Simulation summary

free-standing rock-salt (Fm-3m) MgO(100) slab with 7 cation layers, 3×3, bare, 1 Ba for Mg per cell (79 Å²), dopants in the middle layers of the film
functional: r2SCAN+rVV10
remark: not checked against measurements
average bond-vector change from doping in the 1-from-surface cation layer, both-face mean: 0.01 Å
average bond-vector change from doping in the 2-from-surface cation layer, both-face mean: 0.03 Å
average bond-vector change from doping in the 3-from-surface cation layer, both-face mean: 0.07 Å
average bond-vector change from doping in the 4-from-surface cation layer, both-face mean: 0.13 Å

freestanding Hf0.5Zr0.5O2 membrane with (101) faces and 6 cation layers, derived from the tetragonal P42/nmc polymorph, indexed on a 3.6 × 3.6 × 5.2 Å cell, Hf and Zr in alternate planes, bare, doped with 1 Y for Hf and 1 interstitial H per 45 Å² cell, dopants in the second cation layer
functional: r2SCAN+rVV10
remark: not checked against measurements; the doped film is only metastable
dopant-induced mean bond-vector change of cation layer 1 (layers counted from the face near the dopants): 0.43 Å
dopant-induced mean bond-vector change of cation layer 2 (layers counted from the face near the dopants): 0.36 Å
dopant-induced mean bond-vector change of cation layer 3 (layers counted from the face near the dopants): 0.12 Å
dopant-induced mean bond-vector change of cation layer 4 (layers counted from the face near the dopants): 0.04 Å
dopant-induced mean bond-vector change of cation layer 5 (layers counted from the face near the dopants): 0.02 Å
dopant-induced mean bond-vector change of cation layer 6 (layers counted from the face near the dopants): 0.02 Å